Computed values

Calculations on La₃SbO₃ (C2/m) with r2SCAN meta-GGA yield a magnetic moment of 0.00 μB per atom.

Calculations on Na₃CaMnN₃ (sodium calcium manganese nitride) (C2/m) with r2SCAN meta-GGA yield a density of 2.48 g/cm³, an energy above competing phases of 78 meV/atom, a cohesive energy of 3.30 eV/atom and a states at Fermi level of 0.31 per eV per atom.

Calculations on β-LiAsSe₂ with vdW-DF3-opt2 yield a formation energy of -0.57 eV per atom.

With r2SCAN+rVV10, we obtain for intermetallic Sc₂Rh₃Sn (P-3m1) a magnetic moment of 0.00 μB per atom.

With r2SCAN meta-GGA, we obtain for intermetallic Mn₂Fe₃Ga₃ (Cm) a largest atomic moment of 3.52 μB, a magnetisation of 0.00 T, a size of the spin polarisation at Fermi level of 0.00 % and a lead of parallel spins over the best other order of -39 meV per magnetic atom.

Calculations on the (1 1 0) surface of intermetallic TaPd₁₂In₃ (Cmmm) with r2SCAN meta-GGA yield a surface energy of 1.56 J/m².

Calculations on intermetallic SnBi (I-4m2) with r2SCAN+rVV10 yield a formation energy of 0.09 eV per atom.

Calculations on TiTa2Se4 (C2/m) with r2SCAN+rVV10 yield an elongation of the equilibrium shape of 1, a flatness of the equilibrium shape of 1.72, a share of the equilibrium shape on its main form of face of 46 %, a mean surface energy of the equilibrium shape of 0.80 J/m², a formation energy of a 5 nm particle of -0.901 eV per atom and a sphericity of the equilibrium shape of 0.83.

With HSE06 hybrid DFT, we obtain for β-silver orthovanadate a formation energy of -1.15 eV per atom.

With r2SCAN meta-GGA, we obtain for the (0 0 1) surface of intermetallic La₄CoBi₂ (I4/mmm) (remark: on (001), next to La) an energy of NH3's fragments side by side in r2SCAN of -0.07 eV.

Calculations on La₈Sr₂Si₅CO₂₆ (P1) with r2SCAN meta-GGA yield a density of 5.30 g/cm³, an energy above competing phases of 26 meV/atom and a cohesive energy of 6.76 eV/atom.

With r2SCAN+rVV10, we obtain for the (010) surface of InTa2S4 (Imm2) a work function of 4.33 eV.

With a constant relaxation time in r2SCAN with spin-orbit coupling, we obtain for sulvanite-type Cu3VTe4 (P-43m) (temperature: 300, doping: 20) a Seebeck coefficient with 10²⁰ electrons per cm³ at 300 K from the bands alone of -340 μV/K and a Seebeck coefficient with 10²⁰ holes per cm³ at 300 K from the bands alone of 114 μV/K.

With r2SCAN meta-GGA, we obtain for Hf6FeGa2 (P-62m) a volume of 19.2 Å³ per atom.

Calculations on the (111) surface of SrBe8Cd7Sn16P32 (P-4) with r2SCAN meta-GGA (remark: may be polar) yield a surface energy of 0.79 J/m².

Calculations on the (1 0 1) surface of intermetallic YPd₂Ga (Pnma) with r2SCAN meta-GGA (remark: on (101), S next to Y, H to Pd) yield a barrier to splitting adsorbed H2S in r2SCAN of 0.02 eV and a transition-state energy for splitting H2S in r2SCAN of -0.863 eV.